r2SCAN gives a two-dimensional (2D) nanosheet of VMoNbS6 [Cm] (2-layer slab) an average DOS within approximately ±0.2 eV of the Fermi level of 0.356 states/eV per atom. r2SCAN+rVV10 gives Pt substituting for Ti in TiS3 [P21/m] (1 in 8) a substitution energy E_sub of 4.70 eV. r2SCAN gives magnesium incorporated on the sodium sublattice in Cs2NaCoF6 [R-3m] (1 out of 4) (remark: doubtful: the cells may be in different spin or electronic states, so their differences needn't come from the stated change) a calculated max. energy gap near E_F of 1.909 eV. HSEsol gives CaZnIn5 [P4/mmm] an average DOS within approximately ±0.4 eV of the Fermi level of 0.355 states/eV per atom. r2SCAN gives antimony incorporated on the selenium sublattice (site 1 of 9) in ordered Hf0.6Zr0.4S0.2Se1.8 [P3m1] (1 out of 36) (remark: doubtful: the moment doesn't fit the electron count, so bands are partly filled on this k-mesh) a calculated highest occupied to lowest unoccupied eigenvalue gap of 0.000 eV. r2SCAN predicts that Ta8AgAu3 [P1] has a mean atomic volume of 17.8 Å³ per atom. HSE06 predicts that cadmium incorporated on the zinc sublattice in Lu2ZnO4 [C2/m] (1 out of 4) has a calculated max. energy gap near E_F of 4.032 eV and a calculated highest occupied to lowest unoccupied eigenvalue gap of 4.032 eV. PBEsol gives ordered Na0.5Li0.5TaTe2 [C2/m] a mean atomic volume of 23.3 Å³ per atom. HSE06 predicts that VRh2Pt [Ama2] (remark: doubtful: it includes the strain energy of another functional's geometry) has a formation energy per atom of -0.51 eV per atom. HSEsol gives a (110)-oriented Rh4NiIn5 surface [P4/mmm] (6.6-Å-thick slab) a work function Φ of 4.56 eV. PET-MAD-S 1.6 (machine-learned potential) gives a neutral sulfur-on-selenium antisite defect (site 2 of 4) in TaPt2S2Se4 [P3m1] (pure-element reservoirs, 36-atom supercell) (remark: doubtful: it includes the strain energy of another functional's geometry) an E_f of -0.35 eV. PBEsol gives Ge substituting for P (site 1 of 2) in NaP2SbS6 [P21] (1 in 8) (remark: doubtful: the moment doesn't fit the electron count, so bands are partly filled on this k-mesh) a total spin moment m_s of the cell of 0.501 μB and a maximum spin magnetic moment on a single atom of 0.052 μB.